At the DFT-PBEsol level, orthorhombic RuIrO<sub>4</sub> in Cmmm, orthorhombic shows an atomic volume of 10.4 Å³ per atom.

At the PET-OMat-S (machine-learned potential) level, rhombohedral ZrMoN<sub>2</sub> in R-3m, rhombohedral (+1.5% biaxial strain in the (10-10) plane) shows a total energy per atom referenced to zero strain of 2.673 meV atom⁻¹ and an average of the two in-plane principal stresses (tension taken as positive) of 2.821 GPa.